Calculated properties

At the HSE06 level, wurtzite MgS in P63mc shows a calculated least direct gap of 4.52 eV and a density of 2.06 g/cm³. In the lab, MgS (Fm-3m) shows a density of 2.68 g/cm³ (pycnometry).
According to r²SCAN, V$_3$AsSe$_3$ in P6$_3$/m, #176 has a density of 5.37 g/cm³, an energy above competing phases of 59 meV/atom, a cohesive energy of 4.36 eV/atom and a states at Fermi level of 0.54 per eV per atom.
According to r²SCAN, benitoite-type KCaP$_3$O$_9$ has a density of 2.50 g/cm³, an energy above competing phases of 1 meV/atom and a cohesive energy of 5.39 eV/atom.
According to PBE, Ti$_3$CoB$_2$ in Amm2, #38 has a formation energy of -0.7 eV per atom.
At the PBE level, eskolaite (chromium(III) oxide) shows a formation energy of -2.0 eV per atom. Experiment gives it a formation enthalpy of -272.4 kcal/mol, or -2.362 eV/atom (eskolaite, 298 K).
At the r²SCAN level, RbCdIn$_2$P$_3$ in Ama2, #40 shows a formation energy of -0.4 eV per atom.
According to r2SCANh, SrLaCuH6 in P3m1 has a volume of 11 Å³ per atom.
According to r2SCANh, NaCuO$_2$ (sodium cuprate(III)) in C2/m, #12 has a calculated band gap of 2.0 eV.
At the r²SCAN level, LaTaO$_4$ (lanthanum tantalate) in P2/c, #13 shows a formation energy of -3.5 eV per atom.
According to r²SCAN, UAs$_2$ (uranium diarsenide) in P4/nmm, #129 has a largest atomic moment of 1.91 μB, a magnetisation of 0.00 T, a size of the spin polarisation at Fermi level of 0.0 % and a lead of parallel spins over the best other order of -52 meV per magnetic atom. Measurements on it find an ordered moment of 1.6 μB (tetragonal, for U, neutron diffraction).
According to r²SCAN, Rb$_2$TiF$_6$ (rubidium hexafluorotitanate) in P6$_3$mc, #186 has a magnetic moment of 0.0 μB per atom.
At the PBE level, DyBi$_2$O$_4$Br in P4/mmm, #123 (remark: 4f moments left out) shows a magnetic moment of 0.0 μB per atom.